{"compound": "Sc3InGa2", "space_group": "P4/mmm", "method": "r2SCAN meta-GGA", "formation energy per atom [eV/atom]": -0.61}
{"compound": "Pb2SnAs2S6", "space_group": "P-3", "method": "r²SCAN+rVV10", "E(VB) − E(VB−1) [eV]": 1.14}
{"compound": "La2ZnIn3", "space_group": "Cm", "method": "r2SCAN meta-GGA", "stiffness coefficient c11 [GPa]": 113, "stiffness coefficient c12 [GPa]": 36.5, "stiffness coefficient c13 [GPa]": 21.1, "stiffness coefficient c22 [GPa]": 108, "stiffness coefficient c23 [GPa]": 40.7, "stiffness coefficient c33 [GPa]": 113}
{"compound": "ScMn3Rh4", "space_group": "Im-3m", "method": "r2SCAN meta-GGA", "scandium 3d occupation number per atom": 1.9, "Sc 3d-band center vs. E_F (occupied states) [eV]": -2.71, "manganese 3d occupation number per atom": 5.5, "Mn 3d-band center vs. E_F (occupied states) [eV]": -2.62, "rhodium 4d occupation number per atom": 8.5, "Rh 4d-band center vs. E_F (occupied states) [eV]": -2.43}
{"compound": "Mg-Ni-Cu compound Mg₂NiCu₅", "space_group": "P4/mmm, #123", "method": "r2SCAN meta-GGA", "position of the reflectivity dip [nm]": 400, "R_min at the reflectivity dip [%]": 44}
{"compound": "indium aluminum ruthenium oxide InAlRuO₆", "space_group": "P3̄1c, #163", "method": "r2SCAN meta-GGA", "principal component of the electric field gradient at the indium site [×10²¹ V/m²]": -1.15, "EFG asymmetry parameter η at the In site": 0.00, "absolute value of the nuclear quadrupole coupling constant of indium [MHz]": 21.4, "highest nuclear quadrupole resonance frequency of indium [MHz]": 3.56, "principal component of the electric field gradient at the aluminum site [×10²¹ V/m²]": 0.18, "EFG asymmetry parameter η at the Al site": 0.00}
{"compound": "O₉S₂Ta₂", "space_group": "P2₁/c, #14", "method": "r2SCAN meta-GGA", "tantalum 5d occupation number per atom": 2.3, "VBM-referenced center of mass of the occupied Ta 5d partial DOS [eV]": -4.61, "sulfur 3p occupation number per atom": 2.0, "VBM-referenced center of mass of the occupied S 3p partial DOS [eV]": -5.32, "oxygen 2p occupation number per atom": 4.9, "VBM-referenced center of mass of the occupied O 2p partial DOS [eV]": -3.51}
{"compound": "Mn-Pd-Pt compound MnPd₂Pt₅", "space_group": "I4/mmm, #139", "method": "r2SCAN meta-GGA", "manganese 3d occupation number per atom": 5.5, "Mn 3d-band center vs. E_F (occupied states) [eV]": -2.83, "palladium 4d occupation number per atom": 9.3, "Pd 4d-band center vs. E_F (occupied states) [eV]": -2.68, "platinum 5d occupation number per atom": 9.0, "Pt 5d-band center vs. E_F (occupied states) [eV]": -3.36}
{"compound": "Cu7Zn4Al", "space_group": "P-1", "method": "r2SCAN meta-GGA", "plasma frequency [eV]": 7.45, "root mean square (RMS) electron velocity on the Fermi surface [×10⁵ m/s]": 10.1, "ρ_0λ product [×10⁻¹⁶ Ω m²]": 9.51, "lowest free-carrier plasma energy [eV]": 6.94, "maximum Drude plasma frequency [eV]": 8.09, "electrical resistivity times electron mean free path (ρ·λ) for transport along the best axis [×10⁻¹⁶ Ω m²]": 8.51}
{"compound": "HfZr2Al", "space_group": "P4/mmm", "method": "r2SCAN meta-GGA", "real relative permittivity (n² − k²) at 633 nm": 1.0, "imaginary part of the dielectric function at 633 nm": 22}
{"compound": "LaCrF7", "space_group": "P21/c", "method": "r²SCAN+U shifted to the HSE06 gap", "long-wavelength refractive index": 1.58, "high-frequency dielectric constant": 2.49, "n(589 nm)": 1.60, "Δn (long-wavelength limit)": 0.060, "refractive-index anisotropy at 589 nm": 0.070, "Abbe number (ν_d)": 31}
{"compound": "Ag₂InS₄Sb", "space_group": "Pmn2₁, #31", "method": "r²SCAN+rVV10", "effective mass of holes in the b direction [m0]": 0.60, "a-axis hole effective mass [m0]": 1.1, "effective hole mass along the crystallographic c axis [m0]": 1.3}